Simulation summary

Ni5Pt6Ga (Cmmm)
functional: r²SCAN with spin–orbit coupling
orbital moments (spins along a, Ga): -0.003 μB
orbital moments (spins along b, Ga): -0.005 μB

IrNi2 (P-3m1)
functional: r²SCAN with spin–orbit coupling
orbital moments (spins along c, Ir): 0.020 μB
orbital moments (spins along a, Ni): 0.041 μB
orbital moments (spins along a, Ir): 0.089 μB